DFT results

single Cl-for-O substitution in an amorphous oxide with cation composition In:Ga:Zn = 10:1:1, n-type limit (EF at the CBM), ½Cl2 and ½O2 reservoirs, O site with pre-defect bonds to In of 2.15, 2.15, 2.21 and 2.21 Å | r²SCAN (remark: a learned potential made the glass; not checked against measurements; one site in one model) | formation energy of the defect in the +1 charge state: 2.47 eV
RhCl(CO) on N/Rh(111) at an N precoverage of 6.0 atoms/nm², surface cell area 1.01 nm² | RPBE//rev-vdW-DF2 (remark: the same calculation in rev-vdW-DF2 missed its lab check on clean surfaces; the layer has a lower arrangement that the search missed) | ΔEf (vs. Rh(s), CH4(g), H2O(g), HCl(g), H2(g)): 1.82 eV | change in adsorption energy relative to the clean surface (positive = weaker binding): 0.69 eV